Computed values

Task: estimate the optB88-vdW//rev-vdW-DF2 result for the reaction Cu(hfac)2* → Cu(CF3C(O)CC(CF3)O)(hfac)* + H* on Al-terminated θ-CuAl2(001) precovered with 1.6 CH3CH(CH2)CH3 per nm² (1.83 nm² cell, hfac: hexafluoroacetylacetonate) (remark: the same calculation in rev-vdW-DF2 missed its lab check on clean surfaces' barriers; the layer has a lower arrangement that the search missed; the surface itself rearranges; the layer rearranges into a lower form than its reference).
Answer: transition-state energy relative to the gas-phase reactant -4.52 eV and transition-state energy relative to that on the clean surface, both referenced to the gas phase -0.06 eV

Task: estimate the r²SCAN+rVV10//rev-vdW-DF2 result for Co(CO)3(NO)* ⟶ Co(CO)3* + NO* on Al/Co-terminated CoAl(110) with a C2H5 areal density of 3.3 per nm² (0.91 nm² cell) (remark: the same calculation in rev-vdW-DF2 missed its lab check on clean surfaces' barriers; the barrier may be too high, as the path starts above the reactants' lowest state; the energy of spin polarization is rev-vdW-DF2's; the program warned about an electronic state; the slab's lower magnetic state isn't used).
Answer: transition-state energy relative to the gas-phase reactant -2.56 eV

Q: What does r²SCAN+rVV10//rev-vdW-DF2 give for the surface reaction MoCl4_ads → MoCl3_ads + Cl_ads on Mo(110) with 14.3 × 10¹⁴ cm⁻² of preadsorbed Al (1.12 nm² cell) (remark: the same calculation in rev-vdW-DF2 missed its lab check on clean surfaces' barriers; further bonds break past the saddle)?
A: The transition-state energy relative to the gas-phase reactant is -3.21 eV and the transition-state energy relative to that on the clean surface, both referenced to the gas phase is 2.52 eV.

Q: What does optB88-vdW//rev-vdW-DF2 give for the reaction Rh(EtCp)(cod)* → Rh(cyclo[C(CHCH3)CHCHCHCH])(cod)* + H* on Rh(111) precovered with 7.6 O per nm² (1.57 nm² cell, cod: 1,5-cyclooctadiene) (remark: the same calculation in rev-vdW-DF2 missed its lab check on clean surfaces' barriers; the layer has a lower arrangement that the search missed; the layer rearranges into a higher form than its reference, and a lower one may exist; the search may have missed a lower arrangement of the layer; any barrier to entering the layer is left out)?
A: The transition-state energy relative to the gas-phase reactant is -0.53 eV.

Q: What does optB88-vdW//rev-vdW-DF2 give for HI(ads) → H(ads) + I(ads) on Ru(0001) at 11.8 nm⁻² F precoverage (1.02 nm² cell) (remark: the same calculation in rev-vdW-DF2 missed its lab check on clean surfaces' barriers; any barrier to entering the layer is left out)?
A: The transition-state energy relative to the gas-phase reactant is 0.04 eV.

Q: What does RPBE//rev-vdW-DF2 give for the reaction Ru(tmm)(CO)3* → Ru(CH2C(CH)CH2)(CO)3* + H* on Al-terminated RuAl(100) precovered with 16.1 H per nm² (1.61 nm² cell, tmm: trimethylenemethane) (remark: any barrier to entering the layer is left out)?
A: The transition-state energy relative to the gas-phase reactant is 0.90 eV.

Q: What does optB88-vdW//rev-vdW-DF2 give for the reaction Ir(C2H4)2(acac)* → Ir(C2H4)2* + acac* on Ir(111) precovered with 11.2 Al per nm² (1.61 nm² cell, acac: acetylacetonate) (remark: the same calculation in rev-vdW-DF2 missed its lab check on clean surfaces' barriers; the surface itself rearranges; the search may have missed a lower arrangement of the layer; DFT didn't follow the whole path)?
A: The transition-state energy relative to the gas-phase reactant is -3.41 eV.

Q: What does r²SCAN+rVV10//rev-vdW-DF2 give for the reaction AlH3(N(CH3)3)* → AlH3* + N(CH3)3* on Al-terminated Al3Ti(110) precovered with 10.0 Cl per nm² (1.4 nm² cell) (remark: the same calculation in rev-vdW-DF2 missed its lab check on clean surfaces' barriers; the layer has a lower arrangement that the search missed; the barrier may be too high, as the path starts above the reactants' lowest state; the saddle has no imaginary mode on a rigid slab; the surface itself rearranges; the layer rearranges into a higher form than its reference, and a lower one may exist; may include a further rebuilding of the surface)?
A: The transition-state energy relative to the gas-phase reactant is 0.53 eV and the transition-state energy relative to that on the clean surface, both referenced to the gas phase is 1.50 eV.

Q: What does RPBE//rev-vdW-DF2 give for the reaction Rh(CH2CHCH2)(CO)2* → Rh(CH2CHCH2)(CO)* + CO* on Si-terminated MnP-type RhSi(011) (axes b < a < c) precovered with 7.6 I per nm² (1.58 nm² cell)?
A: The transition-state energy relative to the gas-phase reactant is 1.52 eV.

Q: What does RPBE//rev-vdW-DF2 give for the reaction RuCl4* → RuCl3* + Cl* on Ru/Si-terminated CsCl-type RuSi(110) precovered with 4.1 I per nm² (0.97 nm² cell) (remark: the saddle has no imaginary mode on a rigid slab; the layer rearranges into a higher form than its reference, and a lower one may exist)?
A: The transition-state energy relative to the gas-phase reactant is 0.15 eV and the transition-state energy relative to that on the clean surface, both referenced to the gas phase is 2.16 eV.

Task: estimate the rev-vdW-DF2 result for the reaction Al(CH3)3* → Al(CH3)2* + CH3* on Al/Sc-terminated Al3Sc(111) precovered with 2.5 (MeCp) per nm² (2.03 nm² cell) (remark: this method missed its lab check on clean surfaces' barriers; the surface itself rearranges; the layer rearranges into a higher form than its reference, and a lower one may exist; may include a further rebuilding of the surface; any barrier to entering the layer is left out).
Answer: transition-state energy relative to the gas-phase reactant -0.17 eV

Task: estimate the r²SCAN+rVV10//rev-vdW-DF2 result for the reaction NiCp(NO)* → Ni(NO)* + (Cp)* on Ni-terminated δ-Ni2Si(100) (axes b < a < c) precovered with 3.8 Cl per nm² (1.05 nm² cell) (remark: the same calculation in rev-vdW-DF2 missed its lab check on clean surfaces' barriers; the barrier may be too high, as the path starts above the reactants' lowest state; the layer rearranges into a higher form than its reference, and a lower one may exist).
Answer: transition-state energy relative to the gas-phase reactant -1.63 eV and transition-state energy relative to that on the clean surface, both referenced to the gas phase 0.45 eV